Simulation summary

Task: estimate the rev-vdW-DF2 result for the reaction SiBr4* → SiBr3* + Br* on Si-terminated C54-TiSi2(111) (remark: not checked against measurements).
Answer: surface reaction energy ΔE, each adsorbate in its own cell -1.08 eV

Task: estimate the optB88-vdW//r²SCAN+rVV10 result for the reaction O-H* + MoO2Cl2 → O-MoO2Cl* + HCl at a full inhibitor layer of butanethiol (bound by BuSH + OH* → C4H9S* + H2O; 3.3 per nm²) on amorphous HfO2 with 6.7×10¹⁴ OH/cm² (cell footprint 1.19 nm²) (remark: not checked against measurements; one patch of a glass that a learned potential made).
Answer: reaction energy from the separated reactants to the adsorbed products -0.57 eV and ΔEr for non-interacting reactants going to non-interacting products -0.27 eV

Q: What does RPBE//rev-vdW-DF2 give for the dissociation of adsorbed CH2C into adsorbed CHC and H on Ru(10-15) (remark: not checked against measurements)?
A: The surface reaction energy ΔE, each adsorbate in its own cell is -0.48 eV.

Q: What does optB88-vdW//rev-vdW-DF2 give for the reaction CNH* → NH* + C* on Rh(111) precovered with 4.0 C per nm² (1.01 nm² cell) (remark: not checked against measurements; the layer rearranges into a higher form than its reference, and a lower one may exist)?
A: The surface reaction energy ΔE, each adsorbate in its own cell is 0.41 eV.

Q: What does rev-vdW-DF2//r²SCAN+rVV10 give for the reaction MoO2Cl2 → MoO2Cl* + Cl* at a full inhibitor layer of ethanol (bound by EtOH → C2H5O* + ½ H2; 5.9 per nm²) on bare Mo(110) slab (cell footprint 1.54 nm²) (remark: not checked against measurements; the inhibitors move aside, over an unknown barrier)?
A: The reaction energy from the separated reactants to the adsorbed products is -2.59 eV.

Q: What does optB88-vdW//r²SCAN+rVV10 give for the reaction [C4H9O3P]H* + Ru(EtCp)2 → [C4H9O3P]Ru(EtCp)* + EtCpH (Ru(EtCp)2 = bis(ethylcyclopentadienyl)ruthenium) at a full inhibitor layer of butylphosphonic acid (bound by BuPO3H2 + OH* → PC4H10O3* + H2O; 5.4 per nm²) on amorphous Al2O3 with 7.2×10¹⁴ OH/cm² (cell footprint 1.11 nm²) (remark: not checked against measurements; one patch of a glass that a learned potential made; the reference layer relaxed to a lower form; the separated products may be too high; the slab has a lower form)?
A: The ΔEr for non-interacting reactants going to non-interacting products is 2.23 eV.

Task: estimate the r²SCAN+rVV10//rev-vdW-DF2 result for the reaction IrCp(CO)2* → Ir(CO)2* + (Cp)* on Ir(111) (remark: this method puts whole depositions too far uphill).
Answer: surface reaction energy ΔE, each adsorbate in its own cell -0.23 eV

Q: What does optB88-vdW//rev-vdW-DF2 give for the reaction Ta(N(CH3)2)2(NH)* → Ta(N(CH3)2)(NH)* + N(CH3)2* on N-terminated ε-TaN(10-11) (remark: this method puts whole depositions too far uphill)?
A: The surface reaction energy ΔE, each adsorbate in its own cell is 0.33 eV.